Ca2HfZrP4 (space group P2/m) (on the lattice of Sr2HfZrP4) was studied in HSE06 hybrid DFT (remark: without LO-TO splitting), where its maximum zone-center phonon frequency (no LO-TO splitting) equals 312 cm-1.

Within r2SCAN meta-GGA, InBiSe4 (space group P2/c, No. 13) (remark: without LO-TO splitting) is found to have a maximum zone-center phonon frequency (no LO-TO splitting) of 261 cm-1.

Within HSE06 hybrid DFT, Mg2Cd3S3Se2 (space group R3m) (+3% biaxial strain in the (0001) plane, other dimensions held) (remark: without LO-TO splitting) is found to have a maximum zone-center phonon frequency (no LO-TO splitting) of 346 cm-1.

Within r2SCAN meta-GGA, Mg2SSe (space group R-3m, No. 166) (at 5 GPa) (remark: without LO-TO splitting) is found to have a maximum zone-center phonon frequency (no LO-TO splitting) of 372 cm-1.

Within PET-MAD-S 1.6+D3(BJ) (machine-learned potential), Li2AgBiBr6 (space group R3) (remark: without LO-TO splitting) is found to have a maximum zone-center phonon frequency (no LO-TO splitting) of 240 cm-1.

Within PET-MAD-S 1.6 (machine-learned potential), Cd3ZnSe3Te (space group Pm, No. 6) (-1.6% biaxial strain in the (010) plane) (remark: without LO-TO splitting) is found to have a maximum zone-center phonon frequency (no LO-TO splitting) of 214 cm-1.

Ag3Tl2BiO6 (space group C2/m, No. 12) was studied in PBE0-1/3+SOC (remark: without LO-TO splitting), where its maximum zone-center phonon frequency (no LO-TO splitting) equals 569 cm-1.

CaNi3ZnAl (space group P2/m, No. 10) was studied in r2SCAN meta-GGA (remark: without LO-TO splitting), where its maximum zone-center phonon frequency (no LO-TO splitting) equals 363 cm-1.